With PBE+D3(BJ), we obtain for a sheet of BaZrTe6 (Amm2) (2 layers) a density of states within about 0.2 eV of the Fermi energy of 0.393 states/eV per atom. With DFT (PBE), we obtain for the (11-20) facet of Ga2NP (R3m, rhombohedral) (3.6 Å slab) a surface energy σ of 0.3 J m-2.